{"formula": "SnCo3Ge2", "sg": "P6/mmm", "xc": "HSEsol", "calculated bandgap energy [eV]": 0.00}
{"formula": "MnBiSbO6", "sg": "P312", "xc": "HSE", "polycrystalline shear wave velocity [km s⁻¹]": 2.675, "θ_D from elastic constants [K]": 381.3}
{"formula": "PtAuNi2Si2", "sg": "P3m1", "xc": "GGA-PBEsol", "ΔH_f [eV per atom]": -0.36}
{"formula": "ordered MgS0.2Te0.8", "sg": "I-4", "xc": "SG4", "static relative permittivity": 8.0}
{"formula": "TiPtNiZn", "sg": "I-4m2", "case": "ε_[100] = -1.5%, uniaxial", "xc": "MGGAC", "remark": "doubtful: the average over energy may be far from the value at the Fermi level itself, and can even change the other way", "near-Fermi-level density of states (DOS, window half-width ≈ 0.2 eV) [states/eV per atom]": 0.492}
{"formula": "ordered Cd0.6Hg0.4S0.4Te0.6", "sg": "Imm2", "xc": "PET-MAD-S 1.6+D3(BJ) (machine-learned potential)", "lowest optical-branch frequency at the BZ center (negative for an imaginary mode) [cm^-1]": 20.49}
{"formula": "Mg2BN2Br", "sg": "C2/c", "case": "pressure: 4 GPa", "xc": "r²SCAN", "remark": "without LO-TO splitting", "highest phonon wavenumber at q = 0 (without LO–TO splitting) [cm^-1]": 1801}
{"formula": "Co2FeAl", "sg": "Fm-3m", "case": "-3% biaxial strain in the (001) plane, other dimensions held", "xc": "EAM (force field)", "remark": "without LO-TO splitting", "highest phonon wavenumber at q = 0 (without LO–TO splitting) [cm^-1]": 372}
{"formula": "ordered NaHgTe0.5Se0.5", "sg": "C2/m", "xc": "optB88-vdW", "remark": "doubtful: it includes the strain energy of another functional's geometry", "energy of mixing ΔE_mix (reference states: NaHgSe and NaHgTe, both in space group C2/m) [meV per atom]": 3.483}
{"formula": "Ti3NbPd8", "sg": "Immm", "xc": "GGA-PBEsol", "near-Fermi-level density of states (DOS, window half-width ≈ 0.4 eV) [states/eV per atom]": 0.580, "maximum phonon frequency at Γ (simulation cell) [cm^-1]": 244.7}
{"formula": "MgNb2O5", "sg": "Cmcm", "case": "in the MgTi2O5 lattice", "xc": "r²SCAN", "mean distance to the closest neighbouring atom [angstrom]": 1.930, "avg. NN distance at the Nb site (6 neighbors) [angstrom]": 2.039}
{"formula": "Zn5S2Se2Te", "sg": "R3m", "xc": "r2SCAN+D3(BJ)", "mean atomic volume [Å³ per atom]": 22.2}
{"formula": "LaScSb", "sg": "I4/mmm", "xc": "GGA-PBEsol", "bulk modulus K [GPa]": 68}
{"formula": "Cd2MgSeTe2", "sg": "Cm", "xc": "HSE", "calculated bandgap energy [eV]": 1.91}
{"formula": "KAsTe2", "sg": "R3m", "xc": "GGA-PBEsol", "bulk modulus K [GPa]": 33}
{"formula": "HfZrTiTeS5", "sg": "P1", "xc": "HSE06+D3(BJ)", "hole effective mass (harmonic mean over directions) [m_e]": 0.466, "energy of mixing ΔE_mix (reference states: HfZrTiS6 and HfZrTiTe6, both in space group P312) [meV per atom]": 17.53}
{"formula": "YScV2O8", "sg": "I-4", "case": "-0.75% (001) biaxial strain", "xc": "GGA-PBEsol", "energy difference ΔE with respect to the unstrained lattice [meV per atom]": 1.182, "mean in-plane stress (negative in compression) [GPa]": -2.331}
{"formula": "Ti2Se3", "sg": "R-3c", "case": "+1% (0001) biaxial strain", "xc": "GGA-PBEsol", "remark": "without LO-TO splitting", "highest phonon wavenumber at q = 0 (without LO–TO splitting) [cm^-1]": 309}
{"formula": "Sr2CaTe3", "sg": "P-3m1", "xc": "MACE-MPA-0 (machine-learned potential)", "lowest optical-branch frequency at the BZ center (negative for an imaginary mode) [cm^-1]": 61.36}
{"formula": "Heusler Co2MnGa", "sg": "Fm-3m", "case": "ε_[110] = +1.6%, uniaxial", "xc": "LDA+SOC", "net spin moment [μB per atom]": 1.02, "observed": "unstrained Co2MnGa (cubic Heusler, Fm-3m): saturation moment per atom = 1.01 μB"}
{"formula": "HfS3", "sg": "P21/m", "case": "+3% uniaxial strain along [010]", "xc": "HSE06+D3", "maximum first-shell bond length around hafnium [angstrom]": 2.689, "⟨ε_⊥⟩ [%]": -0.694}
{"formula": "CeCuGe", "sg": "P63/mmc", "case": "+1.6% biaxial strain in the (0001) plane", "xc": "GGA-PBEsol", "lowest optical-branch frequency at the BZ center (negative for an imaginary mode) [cm^-1]": 52.47}
{"formula": "CaPb2SnTe4", "sg": "P2/m", "case": "ε_[001] = -1.2%, uniaxial", "xc": "r²SCAN", "remark": "without LO-TO splitting", "highest phonon wavenumber at q = 0 (without LO–TO splitting) [cm^-1]": 168}
{"formula": "chalcopyrite CdSnSb2", "xc": "DFT-LDA", "ΔH_f [eV per atom]": 0.01}